DFT results

Formula & Symmetry & System & Theory & Surface energy [J/m²] \\
\hline
Zr5Cu6 & Cmmm & (081) face & r²SCAN & 1.64 \\